Relaxed structures from a DFT study of NbN (Fm-3m); in uniaxial strain normal to (100)

They can include metastable forms, forms that only their symmetry keeps from distorting, and reference structures, such as a clean host or a free molecule. Many lattices were held, and may come from another functional.

The crystal (NbN), relaxed in r2SCAN with its uniaxial tensile strain held at 1.2% and no other strain:
{"group": "I4/mmm", "cell": {"a": 3.119, "c": 4.464}, "sites": [["N", "2b", 0, 0, 0.5], ["Nb", "2a", 0, 0, 0]]}

The crystal (NbN), relaxed in r2SCAN with its uniaxial tensile strain held at 3% and no other strain:
{"group": "I4/mmm", "cell": {"a": 3.119, "c": 4.544}, "sites": [["N", "2b", 0, 0, 0.5], ["Nb", "2a", 0, 0, 0]]}

The crystal (NbN), relaxed in r2SCAN with its uniaxial tensile strain held at 6% and no other strain:
{"group": "I4/mmm", "cell": {"a": 3.119, "c": 4.676}, "sites": [["N", "2b", 0, 0, 0.5], ["Nb", "2a", 0, 0, 0]]}

The crystal (NbN), relaxed in r2SCAN with its uniaxial tensile strain held at 9% and no other strain:
{"group": "I4/mmm", "cell": {"a": 3.119, "c": 4.808}, "sites": [["N", "2b", 0, 0, 0.5], ["Nb", "2a", 0, 0, 0]]}

The crystal (NbN), relaxed in r2SCAN with its uniaxial tensile strain held at 12% and no other strain:
{"group": "I4/mmm", "cell": {"a": 3.119, "c": 4.941}, "sites": [["N", "2b", 0, 0, 0.5], ["Nb", "2a", 0, 0, 0]]}

The crystal (NbN), relaxed in r2SCAN with its uniaxial tensile strain held at 15% and no other strain:
{"group": "I4/mmm", "cell": {"a": 3.119, "c": 5.073}, "sites": [["N", "2b", 0, 0, 0.5], ["Nb", "2a", 0, 0, 0]]}

The crystal (NbN), relaxed in r2SCAN with its uniaxial tensile strain held at 18% and no other strain:
{"group": "I4/mmm", "cell": {"a": 3.119, "c": 5.205}, "sites": [["N", "2b", 0, 0, 0.5], ["Nb", "2a", 0, 0, 0]]}

The crystal (NbN), relaxed in PBEsol with its uniaxial tensile strain held at 1.2% and no other strain:
{"group": "I4/mmm", "cell": {"a": 3.098, "c": 4.433}, "sites": [["N", "2b", 0, 0, 0.5], ["Nb", "2a", 0, 0, 0]]}

The crystal (NbN), relaxed in PBEsol with its uniaxial tensile strain held at 3% and no other strain:
{"group": "I4/mmm", "cell": {"a": 3.098, "c": 4.512}, "sites": [["N", "2b", 0, 0, 0.5], ["Nb", "2a", 0, 0, 0]]}

The crystal (NbN), relaxed in PBEsol with its uniaxial tensile strain held at 6% and no other strain:
{"group": "I4/mmm", "cell": {"a": 3.098, "c": 4.643}, "sites": [["N", "2b", 0, 0, 0.5], ["Nb", "2a", 0, 0, 0]]}

The crystal (NbN), relaxed in PBEsol with its uniaxial tensile strain held at 9% and no other strain:
{"group": "I4/mmm", "cell": {"a": 3.098, "c": 4.775}, "sites": [["N", "2b", 0, 0, 0.5], ["Nb", "2a", 0, 0, 0]]}

The crystal (NbN), relaxed in PBEsol with its uniaxial tensile strain held at 12% and no other strain:
{"group": "I4/mmm", "cell": {"a": 3.098, "c": 4.906}, "sites": [["N", "2b", 0, 0, 0.5], ["Nb", "2a", 0, 0, 0]]}

The crystal (NbN), relaxed in PBEsol with its uniaxial tensile strain held at 15% and no other strain:
{"group": "I4/mmm", "cell": {"a": 3.098, "c": 5.038}, "sites": [["N", "2b", 0, 0, 0.5], ["Nb", "2a", 0, 0, 0]]}

The crystal (NbN), relaxed in PBEsol with its uniaxial tensile strain held at 18% and no other strain:
{"group": "I4/mmm", "cell": {"a": 3.098, "c": 5.169}, "sites": [["N", "2b", 0, 0, 0.5], ["Nb", "2a", 0, 0, 0]]}

The crystal (NbN), relaxed in RPBE with its uniaxial tensile strain held at 1.2% and no other strain:
{"group": "I4/mmm", "cell": {"a": 3.141, "c": 4.495}, "sites": [["N", "2b", 0, 0, 0.5], ["Nb", "2a", 0, 0, 0]]}

The crystal (NbN), relaxed in RPBE with its uniaxial tensile strain held at 3% and no other strain:
{"group": "I4/mmm", "cell": {"a": 3.141, "c": 4.575}, "sites": [["N", "2b", 0, 0, 0.5], ["Nb", "2a", 0, 0, 0]]}

The crystal (NbN), relaxed in RPBE with its uniaxial tensile strain held at 6% and no other strain:
{"group": "I4/mmm", "cell": {"a": 3.141, "c": 4.708}, "sites": [["N", "2b", 0, 0, 0.5], ["Nb", "2a", 0, 0, 0]]}

The crystal (NbN), relaxed in RPBE with its uniaxial tensile strain held at 9% and no other strain:
{"group": "I4/mmm", "cell": {"a": 3.141, "c": 4.842}, "sites": [["N", "2b", 0, 0, 0.5], ["Nb", "2a", 0, 0, 0]]}

The crystal (NbN), relaxed in RPBE with its uniaxial tensile strain held at 12% and no other strain:
{"group": "I4/mmm", "cell": {"a": 3.141, "c": 4.975}, "sites": [["N", "2b", 0, 0, 0.5], ["Nb", "2a", 0, 0, 0]]}

The crystal (NbN), relaxed in RPBE with its uniaxial tensile strain held at 15% and no other strain:
{"group": "I4/mmm", "cell": {"a": 3.141, "c": 5.108}, "sites": [["N", "2b", 0, 0, 0.5], ["Nb", "2a", 0, 0, 0]]}

The crystal (NbN), relaxed in RPBE with its uniaxial tensile strain held at 18% and no other strain:
{"group": "I4/mmm", "cell": {"a": 3.141, "c": 5.241}, "sites": [["N", "2b", 0, 0, 0.5], ["Nb", "2a", 0, 0, 0]]}

The crystal (NbN), relaxed in RPBE with its uniaxial tensile strain held at 13.5% and no other strain:
{"group": "I4/mmm", "cell": {"a": 3.141, "c": 5.042}, "sites": [["N", "2b", 0, 0, 0.5], ["Nb", "2a", 0, 0, 0]]}
